compound	system	method	bond distance of the new Zr-O bond in the product state [angstrom]
hydroxylated (0001) surface of hexagonal La2O3 with 10.0 OH groups per nm²	reaction O-Zr(C5H5)(NMe2)2* + H2O → O-Zr(C5H5)(NMe2)(OH)* + HNMe2 (co-reactant's ligand exchange; following O-H* + ZrCp(NMe2)3 → O-Zr(C5H5)(NMe2)2* + HNMe2; the grafted Zr is bonded to one O and one OH of the surface), 1.20 nm² surface cell	r²SCAN+rVV10	2.13